First-principles data

PBE+D3(BJ) predicts that trigonal tungsten sulfoselenide in P-3m1 (uniaxial strain ε = +2.4% along [1-100]) has an average lateral strain of -0.388 %.
DFT (PBEsol) predicts that rhombohedral Cd5STe4 in R3m (uniaxial strain ε = -1.6% along [11-20]) has an average lateral strain of 0.542 %.
DFT (PBE) predicts that tetragonal Pt6SnZn in P4/mmm (uniaxial strain ε = -2.4% along [001]) has an average lateral strain of 0.976 %.
DFT (PBE) predicts that LuAuGe in P63mc (+0.75% uniaxial strain along [11-20]) has an average lateral strain of -0.273 %.
DFT (PBEsol) gives In4AlP5 in R3m (-1% uniaxial strain along [0001]) an average lateral strain of 0.237 %.
DFT (PBEsol) predicts that kesterite CZTS (uniaxial strain ε = -2.25% along [001]) has an average lateral strain of 0.895 %.
DFT (PBEsol) predicts that tetragonal AuZn2 in I4/mmm (uniaxial strain ε = +2.25% along [110]) has an average lateral strain of -0.722 %.
DFT (PBEsol) predicts that rhombohedral scandium oxide in R-3c (uniaxial strain ε = +1% along [0001]) has an average lateral strain of -0.252 %.